At the hybrid DFT (HSE06) level, Ag_C in cubic diamond (carbon) (charge 0, spin 3/2, about Td symmetry, nucleus: C with 4 C at 1.52 to 1.55 Å, 3.93 Å from the atom with the most spin, mean of 12 alike) shows an isotropic HFCC for ¹³C of 11.5 MHz, a dipolar part of the ¹³C hyperfine interaction, (A∥ − A_iso)/2 of 1.47 MHz, an atomic spin population (Voronoi partitioning) of 0.033 electrons, an integrated s spin density inside the atomic PAW sphere of 0.005 electrons and an integrated p spin density inside the atomic PAW sphere of 0.020 electrons.